Calculated properties

Formula & Symmetry & System & Theory & Remark & Result \\
\hline
monoclinic ZrO2 & #14 & nickel-on-zirconium substitution, total magnetic moment 1 μB for q = -1 and 2 μB for q = -2 & HISS & this method missed its lab check & transition level above valence band (-1/-2) 1.63 eV; transition level below conduction band (-1/-2) 4.51 eV \\
amorphous Si3N4 with 4.3 F and 4.3 NH per nm² & - & B atom (bonded to 3 Cl, and to N of the surface) of intact adsorbed BCl3, coverage 0.86 per nm² & HSE06 ΔSCF on r2SCAN+rVV10 geometries & not checked against measurements; one small patch, and a learned potential made the glass; the surface is metastable, as it has a lower form & core-level B 1s binding-energy shift (relative to B bonded to 3 Cl in gaseous BCl3) -2.90 eV \\
amorphous Ga-Zn oxide (Ga:Zn = 2:1) & - & Zn atom (bonded to 4 O; 3.17 Å from the defect) at an O vacancy with two H 3.4 and 5.8 Å away (charge +2; as one H on metal and a hydroxyl; the missing O was bonded to 2 Ga and 1 Zn; the metals nearest to the vacant site are Ga at 1.7 Å, Ga at 2.0 Å, Zn at 2.2 Å, Ga at 3.3 Å and Zn at 3.4 Å) & HSE06 on r2SCAN geometries & such values missed their lab check; a learned potential made the glass; includes a lasting rearrangement of the glass; the sign means little, as η is near 1 & quadrupole coupling C_Q of ⁶⁷Zn -31.2 MHz \\
adsorbed Al(iPr-amd)(CH3)2 on NiAl(100) with Al termination & - & iPr-amd: N,N'-diisopropylacetamidinate & r2SCAN+rVV10//rev-vdW-DF2 & the same calculation in rev-vdW-DF2 missed its lab check on binding energies; some starts fell apart, so it may be short-lived & harmonic free energy of adsorption at 10 Pa (200 °C) -0.80 eV; harmonic free energy of adsorption at 10 Pa (300 °C) -0.43 eV; harmonic free energy of adsorption at 10 Pa (400 °C) -0.07 eV \\
orthorhombic Sb2Se3 & #62 & tin-on-selenium substitution, substitutional on Wyckoff site 4c, surrounded by 3 antimony atoms at a mean 2.87 Å, atoms taken from and returned to the pure elements & HSE06 hybrid DFT & not checked against measurements & formation energy with Fermi level in mid gap 1.29 eV; most stable charge with Fermi level in mid gap 0.00 e; formation energy with Fermi level at valence band top (charge +4) -1.25 eV; formation energy with Fermi level at valence band top (charge 0) 1.29 eV \\
decomposition of surface-bound CH2C(O)CHC(O)O to surface-bound CH2C(O)CHCO and oxygen adatom on Pt(111) & - & - & rev-vdW-DF2 & - & C-O distance in the transition state (breaking bond) 1.81 Å; magnitude of the transition state's imaginary frequency (rigid slab) 361 cm-1; net Bader charge on the adsorbate in the transition state -0.79 e; zero-point correction to the forward barrier -0.09 eV \\
amorphous ternary oxide containing indium and gallium in a mole ratio of 1 to 2 & - & O atom (bonded to 3 Ga; 2.19 Å from the defect) at an O vacancy (charge +2; the missing O was bonded to 3 Ga; nearest metals Ga at 1.9 Å, Ga at 2.1 Å, Ga at 2.4 Å, Ga at 3.1 Å and In at 3.3 Å) & HSE06 on r2SCAN geometries & such values missed their lab check; a learned potential made the glass & quadrupole coupling C_Q of ¹⁷O 6.25 MHz \\
hexagonal GeO2 & - & boron diffusing interstitially, path: the lowest for long-range travel along one line, charge +3 & HSE06 hybrid DFT & depends on the cell's size; not checked against measurements & migration barrier 0.59 eV \\
α-cristobalite SiO2(101) with 4.9 single silanols per nm² & - & band of the skeletal bend at CH bonded to two C and Ru (mixed with the antisymmetric Ru-C stretch of CH bonded to two C and Ru; the lower in wavenumber of 2 such; one mode per cell) at the reacting site before the step O-Ru(EtCp)* + N2H4 → O-Ru(NHNH2)* + EtCpH (earlier: Ru(EtCp)(dmpd) binds at O-H and loses dmpd as Hdmpd; dmpd = 2,4-dimethylpentadienyl), 1.6 nm² cell & rev-vdW-DF2 & not checked against measurements & infrared intensity (per cell, field normal to the surface) 0.2 km/mol \\
monoclinic HfO2 & - & defect pair of an yttrium-on-hafnium substitution and a hydrogen interstitial defect, charge -1, spin 1/2, about C1 symmetry, nucleus: Hf with 7 O at 2.05 to 2.24 Å, 3.54 Å from the atom with the most spin & r2SCAN on HSE06 geometries & hardly checked against measurements for such a metal; this charge is never the stable one; the orbital term is left out, and may be large; the isotropic part lacks core polarization & isotropic ¹⁷⁷Hf hyperfine coupling a 11.2 MHz; axial ¹⁷⁷Hf hyperfine coupling b (A∥ = a + 2b) -0.38 MHz \\
tetragonal ZrO2:Mg,Mo (P42/nmc, 6.25% Mg and 6.25% Mo relative to all cations) & - & stress-free, Zr28Mg2Mo2O64 SQS supercell, one configuration & DFT (PBEsol) & not checked against measurements & shortest edge of the pseudocubic cell 5.066 Å; middle edge of the pseudocubic cell 5.089 Å; longest edge of the pseudocubic cell 5.181 Å \\
RuTi & Pm-3m & Zn migration by the vacancy mechanism, on Ru's site, paired with a vacancy of Ru, rich limits set by the pure elements or spontaneous vacancies, ignoring other compounds & RPBE on r2SCAN geometries & the same calculation in r2SCAN missed its lab check; an upper bound; diffusion in real samples may be far faster & activation energy of diffusion with equilibrium vacancies (Ru-rich) 6.32 eV; activation energy of diffusion with equilibrium vacancies (Ti-rich) 4.84 eV \\
amorphous 1:4:1 indium-gallium-zinc oxide & - & O atom (bonded to 2 Ga and 1 Zn; 3.56 Å from the defect) at interstitial H (charge +1; as a hydroxyl; nearest metals Zn at 2.5 Å, Ga at 2.5 Å, Ga at 2.6 Å, Zn at 2.6 Å and Ga at 2.7 Å) & r2SCAN meta-GGA & such values missed their lab check; a learned potential made the glass & quadrupole coupling C_Q of ¹⁷O 6.36 MHz; field-gradient asymmetry η 0.36 \\
Zn0.67Mg0.33O with 12.5% cation-site Sc doping compensated by 6.25% cation-site vacancies in the layered-hexagonal (h-BN-type) phase, layers held planar & - & stress-free, Zn23Mg16Sc6O48 SQS supercell, one configuration & DFT-LDA & not checked against measurements & energy relative to the wurtzite phase -14.3 meV per formula unit \\
(111) face of bare aluminum & - & ordered monolayer of the carboxylic acid C12H22O2 (R-COOH → RCOO* + ½ H2, R = undec-10-enyl), packing density 4.15 molecules/nm², 2 per supercell & r2SCAN+rVV10 on rev-vdW-DF2 geometries & not checked against measurements & work function of the uncoated surface 4.15 eV \\
amorphous ternary oxide containing indium and zinc in a mole ratio of 1 to 3 & - & O atom (bonded to 1 In and 3 Zn; 3.64 Å from the defect) at an O vacancy (charge +2; the missing O was bonded to 1 In and 3 Zn; nearest metals Zn at 2.2 Å, Zn at 2.4 Å, Zn at 2.4 Å, In at 2.6 Å and Zn at 3.1 Å) & HSE06 on r2SCAN geometries & such values missed their lab check; a learned potential made the glass & quadrupole coupling C_Q of ¹⁷O -3.74 MHz \\
clean (100) surface of MgO & - & C atom (bonded to H, 2 C and Co; one of 5 alike) of intact adsorbed CoCp(CO)2, 0.71 nm⁻² coverage & PBEsol ΔSCF on r2SCAN+rVV10 geometries & not checked against measurements; less sure, as electrons probably drifted into a level that the hole pulls down & core-level C 1s binding-energy shift (relative to C bonded to H, 2 C and Co in gaseous CoCp(CO)2) -0.43 eV \\
α-Ga2O3 & - & silver interstitial defect & HSE06 hybrid DFT & a lower state may be missing; this method missed its lab check on levels & emission width at 300 K (electron capture at charge +2) 0.74 eV \\
wurtzite GaN & #186 & defect pair of a beryllium-on-gallium substitution and a sulfur-on-nitrogen substitution, charge state 0 & r2SCAN meta-GGA & - & Bader charge of N (one atom 4.3 Å from the defect's centre) -1.61 e \\
one Ne atom on free-standing pristine monolayer InSe & - & - & HSE06-D3(BJ) on r2SCAN+rVV10 geometries & r2SCAN+rVV10 missed its lab check on the few such cases measured & adsorption energy (in its physisorption well, negative if bound) -0.048 eV; energy relative to the free gas (in its well within the opening) 0.98 eV \\
Si0.5Ge0.5(100) with OH on the Si end and H on the Ge end of every dimer, alternating sides along the dimer row & - & reaction O-H* + Si2Cl6 → O-Si(SiCl3)Cl2* + HCl (first ligand exchange; SiCl3 = trichlorosilyl), cell cross-section 1.22 nm² parallel to the surface & r2SCAN+rVV10 & one random arrangement of the alloy & zero-point correction to the activation barrier (from the adsorbed state) -0.05 eV; zero-point correction to the transition-state energy (relative to the separated reactants) -0.03 eV; zero-point correction to the adsorption energy before reaction 0.03 eV; zero-point correction to the reaction energy (from the separated reactants to the separated products) -0.10 eV \\
RuO(chd) adsorbed on Ru(10-15) precovered with 11.8 O per nm² & - & 1.35 nm² cell, chd: 1,3-cyclohexadiene & r2SCAN+rVV10//rev-vdW-DF2 & the same calculation in rev-vdW-DF2 missed its lab check on clean surfaces; the layer rearranges into a higher form than its reference, and a lower one may exist; an adsorbed state may be short-lived; the search may have missed a lower arrangement of the layer & formation energy (against Ru(s), CH4(g), H2O(g) and H2(g)) 7.53 eV \\
perovskite CaTiO3 supercell of 8 formula units with 1 Ca replaced by Bi and another 1 by Li & - & stress-free Pm cell, most stable ordering found, pseudocubic frame with a ≤ b ≤ c, single-domain state at 0 K, strain held fixed & DFT-LDA & the same calculation in r2SCAN+rVV10 missed its lab check; the perovskite cell's tilts and polarity may come from its cation order; the cell is polar, so this may be a frozen ferroelectric's response; r2SCAN+rVV10 overestimates undoped CaTiO3's permittivity & lowest principal static permittivity 56.3; middle principal static permittivity 122; highest principal static permittivity 132 \\
amorphous 2:3:1 indium-gallium-zinc oxide & - & O atom (bonded to 1 In, 1 Ga and 1 Zn at 1.84 to 2.06 Å), defect-free, melt-quenched sample 8 & HSE06 on r2SCAN geometries & such values missed their lab check; a learned potential made the glass & quadrupole coupling C_Q of ¹⁷O 5.78 MHz \\
H abstraction from the hfac ligand, Rh(hfac)(CO)2* → Rh(CF3C(O)CC(CF3)O)(CO)2* + H*, on C2H5-covered Rh(111) (4.5 nm⁻²) & - & 1.57 nm² cell, hfac: hexafluoroacetylacetonate & harmonic transition-state theory on RPBE//rev-vdW-DF2 & the barrier may be too high, as the path starts above the reactants' lowest state; may be too fast, as any rise to the separated fragments isn't counted; the reactant is unbound in this method, so this means little & log10 of the forward rate constant in s⁻¹ (200 °C) -13.3; log10 of the forward rate constant in s⁻¹ (300 °C) -8.9; log10 of the forward rate constant in s⁻¹ (400 °C) -5.7 \\
amorphous In-Ga-Zn oxide (In:Ga:Zn = 1:2:1) & - & O atom (bonded to 2 In and 2 Ga at 1.94 to 2.11 Å), defect-free, quenched sample 8 & r2SCAN meta-GGA & such values missed their lab check; a learned potential made the glass & quadrupole coupling C_Q of ¹⁷O -1.30 MHz; field-gradient asymmetry η 0.62 \\
wet-etch reaction in which aqueous HF2⁻ breaks the Ge-Ge bond of germanium modeled as a Ge(GeH3)(OH)2-GeH3 cluster & - & 6 added explicit waters, c(etchant) = 1 mol/L, along the associative path & ωB97M-V/C-PCM//B3LYP-D4 & this method missed its lab check & Gibbs energy of the reactant complex relative to the separated reactants (25 °C) 10.8 kJ/mol; Gibbs energy of the first transition state relative to the separated reactants (Ge-F forms and 2 H transfers, 25 °C) 62.6 kJ/mol; Gibbs energy of the first intermediate relative to the separated reactants (adduct, 25 °C) 38.1 kJ/mol; Gibbs energy of the second transition state relative to the separated reactants (Ge-Ge breaks, 25 °C) 121.1 kJ/mol; Gibbs energy of the second intermediate relative to the separated reactants (with the bond broken and a new group on the center, 25 °C) 110.3 kJ/mol; Gibbs energy of the product complex relative to the separated reactants (25 °C) 8.1 kJ/mol \\
gas-phase dissociative electron attachment e⁻ + NbCl4(NHtBu) → NbCl4 + NHtBu⁻ & - & - & PBE0-D3(BJ)//ωB97X-D3(BJ) & not checked against measurements & thermochemical threshold energy at 0 K 1.99 eV \\
zircon-type HfSiO4 & - & nickel-on-hafnium substitution, charge -1, spin 3/2, about Cs symmetry, nucleus: O with 1 Si at 1.62 Å, 1 Hf at 2.10 Å and 1 Ni at 2.13 Å, 2.13 Å from the atom with the most spin, mean of 2 alike & HSE06 hybrid DFT & - & net p spin on the atom (in its PAW sphere) 0.141 electrons \\
vapor-phase addition of NH3 to the tungsten complex W((CH3)3CN)2(N(CH3)2)2 to form W((CH3)3CNH)((CH3)3CN)(N(CH3)2)2(NH2) & - & - & r2SCAN-D4//ωB97X-D3(BJ) & not checked against measurements & activation enthalpy at 298 K (from separated reactants, singlet path) 72.9 kJ/mol \\
2×1-reconstructed Ge(001), otherwise H-terminated & - & reaction GeCl4(g) → GeCl3* + Cl* (dissociative adsorption; GeCl3 goes to the Ge atom and Cl to the Sn atom) at the two atoms of one dimer (bare Ge and bare Sn), cell cross-section 2.56 nm² parallel to the surface & r2SCAN+rVV10 & not checked against measurements & adsorption energy before reaction (negative if bound) -0.47 eV; reaction energy (from the separated reactants to the product, at the best site found) -2.39 eV \\
amorphous Ga-Zn oxide (Ga:Zn = 1:2) & - & Zn atom (bonded to 4 O; 2.58 Å from the defect) at interstitial H (charge -1; as H on metal; nearest metals Zn at 1.7 Å, Zn at 1.8 Å, Zn at 1.9 Å, Zn at 2.6 Å and Zn at 3.3 Å) & LAK on r2SCAN geometries & such values missed their lab check; a learned potential made the glass; usually not the lowest form at this charge; the sign means little, as η is near 1 & quadrupole coupling C_Q of ⁶⁷Zn -17.7 MHz \\